Computed values

## ordered Sr₀.₅Ca₂.₅Mg (Immm, no. 71)
r2SCAN meta-GGA results
atomic volume: 39.9 Å³ per atom

## KCeCu₂Cl₈ (P1̄, no. 2)
r2SCAN+U results
atomic volume: 28.8 Å³ per atom

## Gd₂HgC₂ (C2/c, no. 15)
r2SCAN meta-GGA results
atomic volume: 19.4 Å³ per atom

## Zr₅CuIn₄ (P4/mmm, no. 123)
r2SCAN meta-GGA results
atomic volume: 20.9 Å³ per atom

## SrAl₂Sb₂ (R3̄m, no. 166)
r2SCAN+rVV10 results
atomic volume: 29.8 Å³ per atom

## BiHg₂I₂ (P1̄, no. 2)
r2SCAN+rVV10 results
atomic volume: 36.0 Å³ per atom

## TlBiHgTe₃ (Cmcm, no. 63)
r2SCAN+rVV10 results
atomic volume: 32.7 Å³ per atom

## RbCu₂Br₂Cl (Cmcm, no. 63)
r2SCAN+rVV10 results
atomic volume: 26.1 Å³ per atom

## SrBi₂O₃(TeO₃) (R3, no. 146)
r2SCAN meta-GGA results
atomic volume: 17.5 Å³ per atom

## Sc₂FeRuRh₄B₂ (P4/mbm, no. 127)
r2SCAN meta-GGA results
atomic volume: 13.0 Å³ per atom

## PmSc(BO₃)₂ (R3̄, no. 148)
r2SCAN meta-GGA results
atomic volume: 11.4 Å³ per atom

## CaZrGeO5 (P-1)
r2SCAN meta-GGA results
atomic volume: 13.3 Å³ per atom

## Zr₂Ag₂Zn₁₅ (R3̄m, no. 166)
r2SCAN meta-GGA results
atomic volume: 15.0 Å³ per atom

## Y₂Cu₂Ga (Cmmm, no. 65)
r2SCAN meta-GGA results
atomic volume: 19.9 Å³ per atom

## Pd₆Cu₅Ag (Cmmm, no. 65)
r2SCAN meta-GGA results
atomic volume: 13.8 Å³ per atom

## Ni₃Rh₇ (P1̄, no. 2)
r2SCAN meta-GGA results
atomic volume: 13.0 Å³ per atom